First-principles data

1. TiRu (space group Pm$\bar{3}$m, cubic), vacancy-assisted Zn migration, on Ti's site, paired with a vacancy of Ti: PBEsol on r²SCAN geometries (remark: not checked against measurements; an upper bound; activation energies built on it missed their lab check) migration energy for three-dimensional diffusion 2.69 eV, energy of the highest solute–vacancy exchange transition state above the lowest-energy solute–vacancy pair 2.07 eV
2. diffusion of the pair of substitutional Ag and a vacancy on Ru sites along the Σ5 (310)[001] symmetric tilt grain boundary in CsCl-type RuAl: r²SCAN (remark: not checked against measurements) migration activation energy E$_a$,m parallel to [001] 2.45 eV
3. ZrC (space group Fm$\bar{3}$m, cubic), interstitial Re (Re$_\text{i}$) diffusion: optB86b-vdW on r²SCAN geometries (remark: not checked against measurements) migration energy for three-dimensional diffusion 0.31 eV, highest saddle-point energy along the Re diffusion path relative to bulk Re 9.29 eV
4. Ni$_2$Si (space group Pnma, orthorhombic), interstitial Cd (Cd$_\text{i}$) diffusion, axes b < a < c: r²SCAN (remark: not checked against measurements; the whole cell distorts, so it may depend on the cell's size) energy barrier for migration parallel to [010] 1.51 eV, migration energy for three-dimensional diffusion 1.74 eV, highest saddle-point energy along the Cd diffusion path relative to bulk Cd 6.80 eV
5. diffusion of the pair of substitutional Co and a vacancy on Si sites along the (114)[1-10] symmetric tilt grain boundary in C11b MoSi2: r²SCAN (remark: not checked against measurements) migration activation energy E$_a$,m parallel to [1$\bar{1}$0] 1.96 eV, migration barrier along the easiest direction, referenced to bulk 1.28 eV
6. Ta$_2$N (space group P$\bar{3}$1m, trigonal), vacancy-assisted Ir migration, on Ta's site, paired with a vacancy of Ta: RPBE on r²SCAN geometries (remark: not checked against measurements; activation energies built on it missed their lab check) migration barrier within the (001) plane 2.96 eV, upper limit on the migration energy for diffusion in all three dimensions 3.02 eV, energy of the highest solute–vacancy exchange transition state above the lowest-energy solute–vacancy pair 1.75 eV
7. TaN (space group P$\bar{6}$m2, hexagonal), vacancy-assisted Ga migration, on N's site, paired with a vacancy of N: r²SCAN (remark: not checked against measurements; activation energies built on it missed their lab check) migration barrier within the (001) plane 4.27 eV, upper limit on the migration energy for diffusion in all three dimensions 6.11 eV, energy of the highest solute–vacancy exchange transition state above the lowest-energy solute–vacancy pair 2.37 eV
8. diffusion of the pair of substitutional P and a vacancy on Ni sites in bulk CsCl-type NiAl: RPBE (remark: not checked against measurements; a path might leave an antisite behind) E$_m$ 1.82 eV
9. diffusion of the interstitial O in bulk B20 CoSi: r²SCAN (remark: this method missed its lab check; not relaxed in its magnetic state) E$_m$ 1.12 eV
10. Ti (space group P63/mmc), Ni migration by the interstitial mechanism: RPBE on r²SCAN geometries (remark: not checked against measurements; activation energies built on it missed their lab check) energy barrier for migration parallel to [001] 0.12 eV
11. diffusion of the pair of substitutional Sb and a vacancy on Si sites along the (131) twin boundary in C54 TiSi2, with a the shortest axis and c the longest: RPBE (remark: not checked against measurements) migration activation energy E$_a$,m parallel to [10$\bar{1}$] 1.67 eV, migration barrier in the plane, perpendicular to [10$\bar{1}$] 1.94 eV, migration barrier along the easiest direction, referenced to bulk 0.76 eV, migration barrier in the easiest direction minus the bulk's, plus the segregation energy -0.45 eV
12. diffusion of the interstitial C along the coincidence interface of C54 TiSi2(001) with bcc Ta(110), matched at 6:15 surface cells, rotated by 10.7°, Ta strained by 1.6% and 0.2%, with a the shortest axis and c the longest: GGA-PBEsol (remark: the same calculation in r2SCAN missed its lab check; an idealized interface; the defect probably lies lower away from the interface) migration activation energy E$_a$,m parallel to [110] 1.78 eV, migration barrier in the plane, perpendicular to [110] 1.78 eV, migration barrier along the easiest direction, referenced to bulk 0.84 eV, migration barrier in the easiest direction minus the bulk's, plus the segregation energy -2.21 eV
13. diffusion of the O self-interstitial along the (01-12) twin boundary in corundum Al2O3, charge -2: r²SCAN (remark: this method missed its lab check; no finite-size charge correction) migration activation energy E$_a$,m parallel to [2$\bar{1}$$\bar{1}$0] 1.08 eV, migration activation energy E$_a$,m parallel to [01$\bar{1}$$\bar{1}$] 0.48 eV, migration barrier along the easiest direction, referenced to bulk -0.05 eV
14. NbC (space group Fm$\bar{3}$m, cubic), interstitial In (In$_\text{i}$) diffusion: PBEsol on r²SCAN geometries (remark: not checked against measurements; the ideal crystal is unstable in this method) migration energy for three-dimensional diffusion 4.01 eV, highest saddle-point energy along the In diffusion path relative to bulk In 14.66 eV, E$_{int}$ − E$_{min}$, with E$_{int}$ for the true interstitial and E$_{min}$ for the lowest-energy form, on a host site 2.36 eV, direct interstitial hopping barrier (no intermediate substitutional configuration) 1.65 eV
15. Ni$_3$Si (space group Pm$\bar{3}$m, cubic), vacancy-assisted Be migration, on Ni's site, paired with a vacancy of Ni: PBEsol on r²SCAN geometries (remark: not checked against measurements; an upper bound; activation energies built on it missed their lab check) migration energy for three-dimensional diffusion 1.06 eV, energy of the highest solute–vacancy exchange transition state above the lowest-energy solute–vacancy pair 0.89 eV
16. AlTi$_2$C (space group P6$_3$/mmc, hexagonal), interstitial Re (Re$_\text{i}$) diffusion: RPBE on r²SCAN geometries (remark: not checked against measurements) migration barrier within the (001) plane 0.72 eV, upper limit on the migration energy for diffusion in all three dimensions 6.51 eV, highest saddle-point energy along the Re diffusion path relative to bulk Re 2.45 eV
17. Mo$_2$C (space group Pbcn, orthorhombic), vacancy-assisted Sc migration, on Mo's site, paired with a vacancy of Mo, axes a < c < b: RPBE on r²SCAN geometries (remark: not checked against measurements; activation energies built on it missed their lab check) energy barrier for migration parallel to [100] 2.69 eV, in-plane (010) migration barrier, upper bound 2.74 eV, upper limit on the migration energy for diffusion in all three dimensions 2.80 eV, energy of the highest solute–vacancy exchange transition state above the lowest-energy solute–vacancy pair 2.33 eV
18. VN (space group P-6m2), Os migration by the vacancy mechanism, on V's site, paired with a vacancy of V: PBEsol on r²SCAN geometries (remark: not checked against measurements; activation energies built on it missed their lab check) energy barrier for migration parallel to [001] 3.13 eV, upper limit on the migration energy for diffusion in all three dimensions 4.13 eV, energy of the highest solute–vacancy exchange transition state above the lowest-energy solute–vacancy pair 2.12 eV
19. Al$_3$Ru$_2$ (space group I4/mmm, tetragonal), vacancy-assisted Hf migration, on Al's site, paired with a vacancy of Al: optB86b-vdW on r²SCAN geometries (remark: not checked against measurements; a lower, disordered structure isn't counted; an upper bound; activation energies built on it missed their lab check) migration barrier within the (001) plane 1.34 eV, upper limit on the migration energy for diffusion in all three dimensions 3.68 eV, energy of the highest solute–vacancy exchange transition state above the lowest-energy solute–vacancy pair 1.00 eV
20. Mo$_2$N (space group I4$_1$/amd, tetragonal), interstitial Fe (Fe$_\text{i}$) diffusion: r²SCAN (remark: not checked against measurements; the host's order may not be its lowest; the perfect host can distort, which makes this less sure; the ideal crystal is unstable in this method) migration energy for three-dimensional diffusion 1.02 eV, highest saddle-point energy along the Fe diffusion path relative to bulk Fe 4.82 eV
21. NiSi2 (space group Fm-3m), Si migration by the vacancy mechanism, self-diffusion: r²SCAN (remark: not checked against measurements; an upper bound; activation energies built on it missed their lab check) migration energy for three-dimensional diffusion 1.38 eV
22. diffusion of the pair of substitutional Sb and a vacancy on Si sites along the (103)[010] symmetric tilt grain boundary in C11b WSi2: RPBE (remark: not checked against measurements) migration activation energy E$_a$,m parallel to [010] 1.60 eV, migration activation energy E$_a$,m parallel to [$\bar{3}$01] 2.29 eV, migration barrier along the easiest direction, referenced to bulk 0.62 eV, migration barrier in the easiest direction minus the bulk's, plus the segregation energy -0.38 eV
23. Al$_3$Ti (space group I4/mmm, tetragonal), vacancy-assisted Ru migration, starting from Ru on Al's site and a vacancy of Al, whose lowest pair has Ru moved to Ti's site: optB86b-vdW on r²SCAN geometries (remark: not checked against measurements; an upper bound; activation energies built on it missed their lab check) migration barrier within the (001) plane 1.48 eV, upper limit on the migration energy for diffusion in all three dimensions 2.06 eV, energy of the highest solute–vacancy exchange transition state above the lowest-energy solute–vacancy pair 1.43 eV
24. diffusion of the pair of substitutional Sb and a vacancy on Si sites in bulk fluorite CoSi2: r²SCAN (remark: not checked against measurements) E$_m$ 1.84 eV